crystal; space group; case; theory; volume [Å³/atom]
trigonal ordered GaTe0.25Se0.25S0.5; P3m1; +2% uniaxial strain along [1-100]; PBE+D3(BJ); 25